r²SCAN gives the potassium bismuth sulfide KBiS2 (R-3m, rhombohedral) an electronic permittivity by r2SCAN of 6.95.
r²SCAN gives Rb2Ga2B2P4O16(OH)2 (P1) an electronic permittivity by r2SCAN of 2.61.
r²SCAN gives the zinc hafnium oxide Zn2HfO4 (P4_122, tetragonal) an electronic permittivity by r2SCAN of 4.12.
r²SCAN gives Ba3SrSb2O9 (P6_3/m, hexagonal) an electronic permittivity by r2SCAN of 3.55.